Simulation summary

Q: What does PBEsol give for the band of the Si-O stretch of OH bonded to Hf and Si (mixed with the motion of the slab's own bonds; one mode per cell) at the reacting site after the step O-H* + HfCl4 → O-HfCl3* + HCl on hydroxylated (101) face of α-cristobalite SiO2 with 4.9 OH nm⁻² present as single silanols (A_cell = 1.6 nm²) (remark: the product may have lower forms)?
A: The mean bond distance of the stretching bonds is 1.685 angstrom.